{"compound": "Si(111), with one OH on each top Si atom", "system": "recoil ejection of H from the surface, H atom 0.01 Å below the topmost atom, with 1 H-O bond to the surface, recoil along the outward surface normal, 1.15 nm² cell, 0 K", "method": "r2SCAN molecular dynamics", "remark": "not checked against measurements", "outward kinetic energy left to the H once it has escaped (estimated after a recoil of 5.394 eV) [eV]": 0.14, "outward kinetic energy left to the H once it has escaped (estimated after a recoil of 6.631 eV) [eV]": 1.61}